gallium arsenide, Hf atom occupying a Ga lattice site, charge state q = 0, spin S = 1/2; r²SCAN; distance from Hf to As (the 4 nearest As) 2.57 Å